DFT results

Calculations on Pb2CoMnY2 [P-4m2, #115] with r²SCAN yield a D(E_F) of 0.495 states/eV per atom, a spin polarization around the Fermi energy of -47.92 % and a largest local spin magnetic moment μ_spin of 4.023 Bohr magnetons. With PBE, we obtain for ZnPdPtCo [Pmm2, #25] (under biaxial strain of +1% in the (100) plane) a D(E_F) of 0.862 states/eV per atom, an average electron speed at the Fermi level of 2.844 10⁵ m/s, a spin polarization around the Fermi energy of -69.80 %, a largest local spin magnetic moment μ_spin of 1.999 Bohr magnetons, a strain-induced change in total energy of 2.599 meV per atom and an average in-plane stress (tensile positive) of 2.963 GPa. With PBEsol, we obtain for TiS2 [P-3m1] a D(E_F) of 0.191 states/eV per atom and an average electron speed at the Fermi level of 3.288 10⁵ m/s. Calculations on EuYN2 [P-6m2] (at 5 GPa) with PBEsol yield a D(E_F) of 0.947 states/eV per atom, an average electron speed at the Fermi level of 1.349 10⁵ m/s, a spin polarization around the Fermi energy of 100 % and a largest local spin magnetic moment μ_spin of 5.984 Bohr magnetons.